First-principles data

* LaZnPO (R-3m): DFT (r2SCAN) rms displacement along one axis at 0 K (La) 0.033 Å, rms displacement along one axis at 0 K (Zn) 0.046 Å, rms displacement along one axis at 0 K (P) 0.048 Å, rms displacement along one axis at 0 K (O) 0.059 Å
* La2ZnTi2O8 (P-4m2): DFT (r2SCAN) static permittivity 24
* NbS3-I (P-1): r2SCAN+rVV10 and r2SCAN electron Frohlich coupling 0.130, electron polaron binding 4.9 meV, electron polaron mass 0.54 m_e, hole Frohlich coupling 0.267, hole polaron binding 9.8 meV, hole polaron mass 1.6 m_e
* SrPd4O8 (R-3m), at 300 K: DFT (r2SCAN) cubic forces at classical thermal displacements percent of harmonic 16, four phonon percent of heat carrying phonons scattering 4, tunnelling percent of conductivity 4
* CaNiGe2O6 (C2/c): r2SCAN+U (remark: without LO-TO splitting) top optical phonon 842 cm-1
* BeCdSn2P4 (I-4): DFT (r2SCAN) isochoric specific heat at 298 K 0.358 J/(g K)
* BaMn2(P2O7)2 (P-1): hybrid DFT (HSE06) electronic permittivity 2.91, refractive index 1.70, birefringence 0.143, reflectance below the gap 0.068, electronic polarisability 26.2 Å³ per formula unit
* MnTi(PO4)2 (P2_1/m): r2SCAN+U vibrational free energy (50 K) 91 meV/atom, vibrational free energy (100 K) 90 meV/atom, vibrational free energy (200 K) 83 meV/atom, vibrational free energy (298 K) 70 meV/atom, vibrational free energy (600 K) -1 meV/atom, vibrational free energy (1000 K) -147 meV/atom
* NiAs-type PtSn, temp. 300 K: DFT (r2SCAN) median free path (heat carriers) 36 nm, median speed (heat carriers) 1.7 km/s, median lifetime (heat carriers) 15 ps
* BaMg2P2 (P-3m1), conduction-band electrons: HSE06 + SOC highest power factor over relaxation time (300 K) 14 ×10¹⁰ W/(m K² s), highest power factor over relaxation time (600 K) 38 ×10¹⁰ W/(m K² s), highest power factor over relaxation time (900 K) 65 ×10¹⁰ W/(m K² s)
* hexagonal boron nitride, temp. 300 K: r2SCAN+rVV10 cubic forces at classical thermal displacements percent of harmonic 9, four phonon percent of heat carrying phonons scattering 7, tunnelling percent of conductivity 0.00
* ScGaO3 (P63/mmc): DFT (r2SCAN) volume 11 Å³/atom